ensemble Monte Carlo (on r²SCAN's valleys corrected by HSE06, with an input set by hand) gives GaSnS₃ [P3̄1m, no. 162] (bands: hse06, direction: fastest, kelvin: 300, field: 100, length: 50, height: 0.94) (remark: with an input chosen by hand, with the atoms held under strain) an electron vd,max of 1.622 10⁷ cm/s, a field required for 90% of maximum electron velocity of 31 kV/cm, an electric field at peak electron drift velocity of 42 kV/cm, a drop in electron drift velocity from its peak to its value at twice the peak field of 31 %, an average electron velocity over the first 50 nm at 100 kV/cm of 2.66 10⁷ cm/s and a longitudinal electron mobility (∥ E, Monte Carlo) of 590 cm² V⁻¹ s⁻¹. ensemble Monte Carlo (on r²SCAN's valleys corrected by HSE06) gives ordered Mg₀.₄Zn₀.₆Se₀.₂S₀.₈ [Cm, no. 8] (bands: hse06, direction: fastest, kelvin: 300, field: 100, length: 50) an electron vd,max of 1.84 10⁷ cm/s, a field required for 90% of maximum electron velocity of 67 kV/cm, an electric field at peak electron drift velocity of 90 kV/cm, a drop in electron drift velocity from its peak to its value at twice the peak field of 26 %, a v_drift (electrons, F = 100 kV/cm) of 1.81 10⁷ cm/s and an electron ⟨E⟩ at 100 kV/cm of 0.406 eV. ensemble Monte Carlo (on r²SCAN's valleys corrected by HSE06, with an input set by hand) predicts that LiHg2GaS4 [I-42m] (bands: hse06, direction: fastest, kelvin: 300, field: 100, length: 50, screening: 0.0675) (remark: with an input chosen by hand) has an electron vd,max of 1.66 10⁷ cm/s, a v_drift (electrons, F = 100 kV/cm) of 1.38 10⁷ cm/s and an average electron velocity over the first 50 nm at 100 kV/cm of 2.21 10⁷ cm/s. ensemble Monte Carlo (on r²SCAN's valleys corrected by HSE06, with an input set by hand) gives Ga2TeS2 [I41md] (bands: hse06, direction: fastest, kelvin: 300, field: 100, length: 50, height: 0.5) (remark: with an input chosen by hand) an electron vd,max of 0.833 10⁷ cm/s, a field required for 90% of maximum electron velocity of 130 kV/cm, a drop in electron drift velocity from its peak to its value at twice the peak field of 16 %, a v_drift (electrons, F = 100 kV/cm) of 0.63 10⁷ cm/s, an electron ⟨E⟩ at 100 kV/cm of 0.070 eV and an average electron velocity over the first 50 nm at 100 kV/cm of 0.60 10⁷ cm/s.